Simulation summary

When TaWCrN₃ (P3m1, trigonal) is calculated with LDA (VWN) (remark: doubtful: the result may owe much to the strain of another method's geometry), the spin polarisation near the Fermi level is 67.39 % and the largest spin moment on one atom is 1.334 μB.
When MgZnO2 (P-6m2) is calculated with LDA, the calculated band gap is 1.3 eV. Experimentally, Mg0.5Zn0.5O (alloy) has a band gap of 4.5 eV (film).
When RuNbO4 (P21/c) is calculated with PBEsol, the formation energy is -1.8 eV per atom.
We ran MACE-MPA-0 (machine-learned potential) on ScGe₂TaO₆ (Amm2, orthorhombic) and found that its volume is 14 Å³ per atom.
When Al3PSb2 (I4/mmm) is calculated with PBE, the density of states within about 0.2 eV of the Fermi level is 0.458 states/eV per atom.
We ran GW (G0W0@PBE) on SrSc2PbO6 (R32) and found that its calculated band gap is 0.8 eV.
When wurtzite ZnTe (P63mc) is calculated with PBEsol, the shear modulus (Hill average) is 23.97 GPa, the Young's modulus (Hill average) is 62.11 GPa, the elastic constant C11 is 85.07 GPa, the elastic constant C12 is 37.54 GPa and the elastic constant C13 is 27.45 GPa. When ZnTe (F-43m) is measured, the shear modulus is 23.5 GPa and the Young's modulus is 61.1 GPa.
When rock-salt LaTe is calculated with PBE, the density of states within about 0.2 eV of the Fermi level is 0.727 states/eV per atom, the mean Fermi velocity is 6.160 10⁵ m/s, the shear modulus (Hill average) is 21.70 GPa, the Young's modulus (Hill average) is 57.57 GPa, the elastic constant C11 is 140.1 GPa and the elastic constant C12 is 12.95 GPa.
When NiZnTi2O6 (R3) (-1% uniaxial strain along [1-100]) is calculated with SevenNet-0 (machine-learned potential), the energy relative to the unstrained cell is 0.567 meV/atom and the uniaxial stress, positive in tension is -1.744 GPa.
When TaRuSi (Ima2, orthorhombic) ((001) in-plane biaxial strain of +2%) is calculated with PBEsol, the volume is 15 Å³ per atom.
We ran PET-OMat-S (machine-learned potential) on L12 Au₃Ni (Pm3̄m, cubic) (pressurized to 4 GPa) and found that its lowest optical phonon at the zone centre (negative if imaginary) is 85.65 cm⁻¹.
We ran PBE on Y3CdAlS7 (P63) and found that its mean electron effective mass is 0.56 electron masses.